Within PET-MAD-S 1.6 (machine-learned potential), dolomite-type SrB2SnO6 (space group R-3) (+2% biaxial strain in the (0001) plane) is found to have a strain-induced change in total energy of 6.713 meV/atom and a mean in-plane stress (negative in compression) of 4.582 GPa.
Within PET-OMAD-S (machine-learned potential), Ba3SrZr2Nb2O12 (space group I4mm) (+1% uniaxial strain along [001]) is found to have a strain-induced change in total energy of 1.208 meV/atom and a uniaxial normal stress (compression negative) of 2.750 GPa.
Within EAM (force field), FeCoPdNi (space group Pmmm) (uniaxial [010] strain of -3%) is found to have a strain-induced change in total energy of 2.201 meV/atom and a uniaxial normal stress (compression negative) of -1.676 GPa.
CoNiSi$_4$ (space group P4/mmm) (under biaxial strain of +3% in the (001) plane, other dimensions fixed) was studied in GFN1-xTB (tight binding), where its strain-induced change in total energy equals 19.73 meV/atom and its mean in-plane stress (negative in compression) equals 6.791 GPa.